DFT results

HSEsol predicts that Cu substituting for Pd in Ca5Pd2Ge (space group Fmmm) (1 in 8) has an electronic DOS in a window of about ±0.4 eV centered on the Fermi energy of 0.444 states/eV per atom.
r²SCAN predicts that a V_Pd⁰ center (site 3 of 4) in Ti-Mo-Pd compound TiMoPd6 (space group Pmm2) (32-site supercell) has an electronic DOS in a window of about ±0.4 eV centered on the Fermi energy of 0.654 states/eV per atom.
GGA-PBEsol predicts that Mo substituting for Ir in IrGe4 (space group P3121) (1 in 6) has an electronic DOS in a window of about ±0.4 eV centered on the Fermi energy of 0.344 states/eV per atom.
OFR2 predicts that MgAuIn (space group P-62m) has an electronic DOS in a window of about ±0.4 eV centered on the Fermi energy of 0.312 states/eV per atom.